Crystal & Case & Functional & Remark & Electronic contribution to the mean static polarizability [Å^3] \\
\hline
gaseous MnCp(CO)2(PH3) & name: dicarbonyl(cyclopentadienyl)(phosphine)manganese & ωB97M-V without VV10//ωB97X-D3(BJ) & not checked against measurements & 19.7 \\
gaseous Te(NH2)(NEt2) & name: amido(diethylamido)tellurium & ωB97M-V without VV10//ωB97X-D3(BJ) & not checked against measurements & 16.1 \\
gaseous Mg(tBu)2 & name: bis(tert-butyl)magnesium & ωB97M-V without VV10//ωB97X-D3(BJ) & not checked against measurements & 20.4 \\
gaseous Cr(CO)5(SMe2) & name: pentacarbonyl(dimethyl sulfide)chromium & ωB97M-V without VV10//ωB97X-D3(BJ) & not checked against measurements & 23.1 \\